PBEsol+D3(BJ) run on BaIn2 (space group Fd-3m) finished: mean atomic volume = 27.7 Å3/atom
HSE06 run on FrS2Sc (space group P63/mmc), on the lattice of FrScSe2 (remark: without LO-TO splitting) finished: ω_max(Γ) = 327 cm^-1